Simulation summary

Compound, Symmetry, System, Method, Remark, Isotropic ⁷³Ge hyperfine constant [MHz], b(⁷³Ge) (hyperfine tensor with A∥ = a + 2b) [MHz]
germanium, -, "Vac_Ge, at the measured lattice, charge -1, spin 1/2, about Cs symmetry, nucleus: Ge with 4 Ge at 2.45 to 2.49 Å, 2.49 Å from the atom with the most spin", PBEsol on HSE06 geometries, probably depends on the cell's size; sensitive to the k-mesh; the isotropic part lacks core polarization, -5.26, -0.76
rutile germanium dioxide, -, "Vac_Ge, charge -3, spin 1/2, about C1 symmetry, nucleus: Ge with 6 O at 1.74 to 1.97 Å, 1.91 Å from the atom with the most spin", r²SCAN on HSE06 geometries, the isotropic part lacks core polarization, 10.7, 0.34
β-Si3N4, P63/m, "Ge on Si's site next to O on N's site, charge 0, spin 1/2, on the N site with 3 Si at a mean 1.73 Å, about Cs symmetry, nucleus: Ge with 3 N at 1.84 to 1.86 Å, part of the defect and with the most spin", r²SCAN on HSE06 geometries, this charge is never the stable one; the isotropic part lacks core polarization, -508, -21.8
zincblende Si₀.₅Ge₀.₅, F4̄3m, "Vac_Si, an ordered alloy, charge +1, spin 1/2, about C3v symmetry, nucleus: Ge with 3 Si at 2.41 Å, with the most spin", r²SCAN on HSE06 geometries, "sensitive to the k-mesh; rough, as it's sensitive to the k-mesh; the isotropic part lacks core polarization", -170, -19.2
gallium nitride, -, "Vac_Ga–Ge_Ga pair, charge 0, spin 1, about C1 symmetry, nucleus: Ge with 4 N at 1.79 to 1.91 Å, part of the defect, 5.12 Å from the atom with the most spin", DD-PBE0 on HSE06 geometries, the isotropic part lacks core polarization, 0.17, -0.02
alpha-quartz silica, -, "Vac_O–Ge_Si pair, charge +1, spin 1/2, about C1 symmetry, nucleus: Ge with 3 O at 1.75 Å, part of the defect and with the most spin", r²SCAN on HSE06 geometries, this charge is never the stable one; the isotropic part lacks core polarization, -642, -22.2